## OH-terminated α-cristobalite SiO2(101) bearing 4.9 single Si–OH groups per square nanometer, C atom (in C2H6GaO; bonded to 2 H, C and Ga) of the adsorbed product of the step O-GaEt2* + H2O → O-GaEt(OH)* + C2H6 (earlier: GaEt3 binds at O-H and loses Et as C2H6), at a coverage of 0.61/nm²
r²SCAN ΔSCF on r²SCAN+rVV10 geometries results
remark: its lab check passed, but had no case like this; the product may have lower forms
C 1s XPS binding energy referred to the vacuum level of the surface before adsorption and calibrated to a single measured peak: 289.98 eV

## (-111)-oriented monoclinic HfO2 after surface hydroxylation (2.3 × 10¹⁴ terminal and 2.3 × 10¹⁴ bridging OH groups/cm²), C atom (bonded to H and 2 C; one of 5 alike) of intact adsorbed aniline, at a coverage of 0.76/nm²
r²SCAN ΔSCF on r²SCAN+rVV10 geometries results
remark: its lab check passed, but had no case like this
C 1s XPS binding energy referred to the vacuum level of the surface before adsorption and calibrated to a single measured peak: 289.86 eV